* Mg2YAu2 (space group I4/mmm), (100) surface, 6.1 Å film: DFT-PBEsol E_vac − EF 3.7 eV
* Cs2US4 (space group I4/mmm), Nb substitutional on U, 1 out of 5: DFT-HSE06 (remark: doubtful) net spin magnetic moment per cell 1 Bohr magnetons
* VPt3Se5Te3 (space group P3m1), Sb substituting for Te (site 2 of 3), 1 in 9: HSE06+D3(BJ) net spin magnetic moment per cell 5.346 Bohr magnetons, largest local magnetic moment (spin contribution) 1.933 Bohr magnetons
* W2Ir9Pd (space group P4/mmm), Ni substitutional on Pd, 1 out of 4: DFT-r2SCAN energy of substitution -0.1 eV
* BaCa3Se4 (space group P4/mmm): DFT-PBEsol B0 47 GPa
* Sc2N (space group R-3m), (11-20) face, 6.4 Å thick layer: DFT-HSE06 E_vac − EF 3.2 eV
* Ti3Ta2NbRu6 (space group Fmm2), Hf substitutional on Ti (site 3 of 3), 1 out of 6: DFT-HSE06 density of electronic states g(E) within roughly 0.4 eV on either side of the Fermi level 0.702 states/eV per atom
* MoSeTe (space group Imm2): DFT-HSE06 calculated band gap Eg 1.2 eV
* RbNa2SbO4 (space group I-42m), (100) surface, 11.9 Å film: DFT-PBEsol surface energy 0.5 J/m^2
* ScPt2Zn2Ga2 (space group R-3m), (0001) surface, 13.8 Å film: DFT (LDA) (remark: doubtful: it includes the strain energy of another functional's geometry) surface energy 1.5 J/m^2
* CsPbI2Br (space group Cmc21): DFT-r2SCAN Debye temperature derived from elastic moduli 109.2 K
* LuAuAl (space group P31m), neutral Al self-interstitial, 27-atom host supercell, chemical potentials taken from the elemental phases: TM (remark: doubtful: it includes the strain energy of another functional's geometry) defect formation energy 2.6 eV